{"formula": "Si₄C₃Ge", "sg": "#121", "case": "P = 7.5 GPa", "xc": "hybrid DFT (HSE06)", "volume [Å³ per atom]": 12.0}
{"formula": "CaY₂InN", "sg": "#123", "xc": "DFT (PBEsol)", "lowest optical phonon at the zone centre (negative if imaginary) [cm⁻¹]": 97.13}